Crystal & Space group & System & Theory & Remark & Result & experiment \\
\hline
Nb3CN2 & P21 & H substituting for N (site 1 of 2), 1 in 8 & DFT (r2SCAN) & - & lattice parameter a 3.029 Å; unit cell dimension b 5.471 Å; lattice parameter c 7.984 Å; average distance from the dopant site to its 6 nearest neighbors 2.260 Å; relative change in mean atomic volume 0.106 % & - \\
SnHgSe$_2$ & R3m & - & HSE06+D3 & - & lattice parameter a 4.197 Å; lattice parameter c 24.33 Å; theoretical density 6.408 g cm⁻³; mean distance to the closest neighbouring atom 2.667 Å; Hg–neighbour distance averaged over the 4 closest atoms 2.652 Å & - \\
zinc-blende ZnPo & - & gold-for-zinc substitution, substituted fraction x = 1/16 & DFT (r2SCAN) & - & lattice parameter a 6.329 Å; average distance from the dopant site to its 4 nearest neighbors 2.794 Å; relative change in mean atomic volume 0.171 % & - \\
LaP$_2$ & Cc & samarium-for-lanthanum substitution (site 2 of 4), substituted fraction x = 1/8 & DFT-PBEsol & - & lattice parameter a 12.35 Å; unit cell dimension b 13.77 Å; lattice parameter c 8.709 Å; average distance from the dopant site to its 9 nearest neighbors 2.980 Å; relative change in mean atomic volume -0.832 % & - \\
Fe$_2$NiB$_2$ & P4/mbm & cobalt-for-iron substitution, substituted fraction x = 1/16 & DFT-PBEsol & - & lattice parameter a 5.303 Å; lattice parameter c 2.930 Å; average distance from the dopant site to its 6 nearest neighbors 2.136 Å; relative change in mean atomic volume -0.048 % & - \\
MgC$_2$ & P4$_2$/mnm & iridium-for-magnesium substitution, substituted fraction x = 1/16 & hybrid DFT (HSE06) & - & lattice parameter a 3.919 Å; lattice parameter c 4.893 Å; average distance from the dopant site to its 2 nearest neighbors 2.019 Å; relative change in mean atomic volume -1.591 % & - \\
beta-TaNO & - & arsenic-for-nitrogen substitution, substituted fraction x = 1/16 & hybrid DFT (HSE06) & - & lattice parameter a 5.012 Å; unit cell dimension b 5.073 Å; lattice parameter c 5.237 Å; average distance from the dopant site to its 4 nearest neighbors 2.428 Å; relative change in mean atomic volume 3.150 % & - \\
Mg$_6$Pd$_2$Zn & P$\bar{3}$m1 & - & DFT (r2SCAN) & - & lattice parameter a 4.624 Å; lattice parameter c 8.633 Å & - \\
AlB2-type NbB$_2$ & - & nitrogen-for-boron substitution, substituted fraction x = 1/16 & DFT (r2SCAN) & - & lattice parameter a 3.084 Å; lattice parameter c 3.380 Å; average distance from the dopant site to its 3 nearest neighbors 1.736 Å; relative change in mean atomic volume 0.534 % & - \\
Rb$_4$PbBr$_6$ & R$\bar{3}$c & selenium-for-bromine substitution, Se doping level: 4.17% & hybrid DFT (HSE06) & - & lattice parameter a 13.52 Å; lattice parameter c 16.70 Å; average nearest-neighbor distance at the doped site 2.720 Å; relative change in mean atomic volume -0.168 % & - \\
MnFe$_8$Co$_3$Ni$_4$ & P4mm & germanium-for-nickel substitution (site 4 of 4), Ge doping level: 12.5% & DFT-PBEsol & doubtful & lattice parameter a 2.468 Å; lattice parameter c 28.13 Å; average distance from the dopant site to its 12 nearest neighbors 2.520 Å; relative change in mean atomic volume 0.556 % & - \\
tetragonal rutile VO$_2$ & - & tungsten-for-vanadium substitution, W doping level: 25% & DFT (r2SCAN) & - & lattice parameter a 4.614 Å; lattice parameter c 2.925 Å; average distance from the dopant site to its 6 nearest neighbors 1.931 Å; relative change in mean atomic volume 6.304 % & - \\
Ta$_3$TiVC$_5$ & I4mm & - & DFT (r2SCAN) & - & lattice parameter a 3.107 Å; lattice parameter c 21.90 Å & - \\
MgSc$_2$Au$_4$Al & R$\bar{3}$m & lithium-for-magnesium substitution, substituted fraction x = 1/4 & DFT (r2SCAN) & - & lattice parameter a 4.657 Å; lattice parameter c 22.81 Å; average distance from the dopant site to its 8 nearest neighbors 2.857 Å; relative change in mean atomic volume -0.627 % & - \\
HfSn$_3$S$_8$ & Pm & - & r2SCAN+D3(BJ) & - & lattice parameter a 6.356 Å; unit cell dimension b 3.647 Å; lattice parameter c 11.92 Å & - \\
SrPdBi$_2$O$_6$ & R3 & lutetium-for-strontium substitution, substituted fraction x = 1/4 & DFT (r2SCAN) & - & lattice parameter a 5.884 Å; lattice parameter c 14.81 Å; average distance from the dopant site to its 6 nearest neighbors 2.216 Å; relative change in mean atomic volume -1.081 % & - \\
U$_2$Pt$_2$In & P4/mbm & cadmium-for-indium substitution, Cd doping level: 25% & DFT-PBEsol & not the ground state & lattice parameter a 7.685 Å; lattice parameter c 3.575 Å; average distance from the dopant site to its 14 nearest neighbors 3.292 Å; relative change in mean atomic volume -0.155 % & - \\
Mg$_2$InBi & P4/mmm & - & DFT (r2SCAN) & - & lattice parameter a 4.865 Å; lattice parameter c 4.210 Å & - \\
chalcopyrite CuInSe$_2$ & I$\bar{4}$2d & - & DFT (r2SCAN) & - & lattice parameter a 5.807 Å; lattice parameter c 11.66 Å & a = 5.784, c = 11.614 Å (chalcopyrite, 300 K, slightly In-rich, X-ray powder diffraction) \\
alpha-Co & P6$_3$/mmc & gallium at a substitutional site, substituted fraction x = 1/36 & DFT (r2SCAN) & - & lattice parameter a 2.477 Å; lattice parameter c 4.029 Å; average distance from the dopant site to its 12 nearest neighbors 2.511 Å; relative change in mean atomic volume 1.167 % & - \\
L12 CrPt$_3$ & Pm$\bar{3}$m & indium-for-chromium substitution, substituted fraction x = 1/8 & DFT (r2SCAN) & - & lattice parameter a 3.912 Å; average distance from the dopant site to its 12 nearest neighbors 2.816 Å; relative change in mean atomic volume 1.363 % & - \\
HgZn$_3$Se$_4$ & Pmn2$_1$ & chlorine-for-selenium substitution (site 1 of 3), substituted fraction x = 1/16 & DFT (r2SCAN) & - & lattice parameter a 8.193 Å; unit cell dimension b 7.076 Å; lattice parameter c 6.770 Å; average distance from the dopant site to its 4 nearest neighbors 2.674 Å; relative change in mean atomic volume 1.139 % & - \\
GaAl$_5$P$_4$As$_2$ & Cm & carbon-for-phosphorus substitution (site 1 of 4), C doping level: 8.33% & DFT (r2SCAN) & - & lattice parameter a 14.43 Å; unit cell dimension b 3.851 Å; lattice parameter c 9.245 Å; average distance from the dopant site to its 4 nearest neighbors 2.009 Å; relative change in mean atomic volume -2.876 % & - \\
WIr$_3$ & Pmmn & - & DFT (r2SCAN) & - & lattice parameter a 4.365 Å; unit cell dimension b 5.522 Å; lattice parameter c 4.807 Å; theoretical density 21.80 g cm⁻³; mean distance to the closest neighbouring atom 2.692 Å; closest atom–atom distance 2.685 Å & - \\
Ti & P6/mmm & bismuth at a substitutional site (11-fold site), substituted fraction x = 1/36 & DFT (r2SCAN) & - & lattice parameter a 4.597 Å; lattice parameter c 2.830 Å; average distance from the dopant site to its 11 nearest neighbors 2.939 Å; relative change in mean atomic volume 1.488 % & - \\
Y$_3$Pd$_2$ & P4/mbm & - & DFT (r2SCAN) & - & lattice parameter a 7.733 Å; lattice parameter c 4.031 Å; theoretical density 6.608 g cm⁻³; mean distance to the closest neighbouring atom 2.970 Å; closest atom–atom distance 2.913 Å & - \\
ZrSiO$_4$ & C2/c & - & DFT (r2SCAN) & - & lattice parameter a 6.706 Å; unit cell dimension b 10.53 Å; lattice parameter c 4.742 Å; theoretical density 5.143 g cm⁻³; mean distance to the closest neighbouring atom 1.734 Å; Zr–neighbour distance averaged over the 8 closest atoms 2.211 Å & ZrSiO4 (phase not stated): density 4.6 g/cm³ (tetragonal) \\
Au$_5$Ag & P$\bar{6}$m2 & gallium-for-gold substitution (site 3 of 3), Ga doping level: 5% & DFT (r2SCAN) & - & lattice parameter a 2.893 Å; lattice parameter c 14.45 Å; average distance from the dopant site to its 12 nearest neighbors 2.902 Å; relative change in mean atomic volume -0.215 % & - \\
L12 NbRh$_3$ & - & silicon-for-rhodium substitution, Si doping level: 8.33% & DFT-PBEsol & - & lattice parameter a 3.843 Å; average distance from the dopant site to its 12 nearest neighbors 2.715 Å; relative change in mean atomic volume -0.229 % & - \\
Hf3ZrTiN5 & R3m & - & DFT (r2SCAN) & - & lattice parameter a 3.177 Å; lattice parameter c 38.79 Å & - \\
Sc$_3$Rh$_4$Zn & R$\bar{3}$m & - & DFT (r2SCAN) & - & lattice parameter a 4.458 Å; lattice parameter c 21.79 Å & - \\
BaSi$_2$ & P4$_3$32 & bromine-for-silicon substitution, substituted fraction x = 1/16 & DFT (r2SCAN) & - & lattice parameter a 6.844 Å; average distance from the dopant site to its 3 nearest neighbors 3.087 Å; relative change in mean atomic volume 4.585 % & - \\